[DFT-HSE06] Cu2ZnO4 in I41/a, +2.4% biaxial strain in the (001) plane: calculated band gap = 1.76 eV
[r²SCAN+D3(BJ)] C30H36Br2N2O4 in P-1, under 1.5 GPa: calculated band gap = 1.43 eV
[DFT-HSE06] RuCoCuAl in P4mm, +4.5% shear strain between [001] and [110]: calculated band gap = 0.00 eV
[DFT-r2SCAN] NbSi6C3Ge4 in R3m: calculated band gap = 0.00 eV
[DFT-PBEsol] Ta3NbW2Ag2 in Pmm2, at 6 GPa: calculated band gap = 0.00 eV
[AM05] Cu2YMnSe4 in I-42m: calculated band gap = 0.00 eV
[LAK] Pt4NiAg in P4/mmm, FM: calculated band gap = 0.00 eV
[DFT-HSE06] PbMgSe2 in Pmmn, +4.5% shear, axes [010] and [100]: calculated band gap = 1.50 eV
[DFT-HSE06] VCoGe in F-43m: calculated band gap = 1.62 eV
[PBEsol+D3] zinc telluride in P6_3mc, P63mc starting geometry (form 2): calculated band gap = 1.43 eV [expt.: ZnTe (phase not stated): band gap 2.26 eV (300 K, direct; zincblende and wurtzite not distinguished)]
[DFT-PBEsol] FePd6Ir in P4/mmm (remark: doubtful): calculated band gap = 0.00 eV
[WC] TiVO3 in Pm-3m (remark: not the ground state): calculated band gap = 0.00 eV
[PBEsol+DMFT] NiZrGeAs in P4/nmm: calculated band gap = 0.00 eV
[r²SCAN+rVV10] FeCo4Pt in P6/mmm, +4.5% shear, axes [0001] and [11-20]: calculated band gap = 0.00 eV
[r²SCAN+D3(BJ)] NaAs3O4I2 in Amm2: calculated band gap = 0.56 eV
[DFT-HSE06] TaNb6 in I4/mmm: calculated band gap = 0.00 eV
[N12-SX] Rb2Al2BiAsH2 in Pm, uniaxial strain ε = -1.6% along [010]: calculated band gap = 2.07 eV
[DFT-r2SCAN] Cr5B3 in I4/mcm, under 12 GPa: calculated band gap = 0.00 eV [expt.: Cr5B3 (I4/mcm) at ambient pressure: band gap 0 eV (metallic, no gap)]
[DFT-HSE06] orthorhombic-I hafnium oxide in Pbca, +1.5% shear, axes [001] and [010]: calculated band gap = 6.01 eV [expt.: unstrained HfO2 (phase not stated): band gap 5.8 eV]
[PBEsol+DMFT] Mn2BiSb3 in Fmm2: calculated band gap = 0.00 eV
[DFT-r2SCAN] Hf2V3Rh in R-3m, +1% biaxial strain parallel to (0001): calculated band gap = 0.00 eV
[optB88-vdW] W8Pt in I4/mmm, under 4 GPa: calculated band gap = 0.00 eV
[DFT-r2SCAN] NdCuGa3 in I4mm: calculated band gap = 0.00 eV
[B1WC] SrZnSSe in R3m: calculated band gap = 2.71 eV